DFT results

We ran DD-PBE0 on HSE06 geometries on a F–As defect pair (Fᵢ–As_N) in Ga1 N1 (charge 0, spin 1/2, about Cs symmetry, nucleus: Ga with 4 N at 1.97 to 2.01 Å and 1 F at 2.04 Å, 3.79 Å from the atom with the most spin, mean of 2 alike) (remark: this charge is never the stable one; the isotropic part lacks core polarization) and found that its gallium-69 contact hyperfine constant is -12.6 MHz and its ⁶⁹Ga anisotropic hyperfine parameter b (A∥ = a + 2b) is 0.47 MHz.